First-principles data

crystal & functional & remark & point-defect segregation energy from bulk CoSi$_2$ (negative if exothermic) [eV] \\
\hline
diffusion of the Si vacancy along the Σ3 (112)[1-10] symmetric tilt grain boundary in fluorite CoSi2 & DFT (r2SCAN) & not checked against measurements & -0.78 \\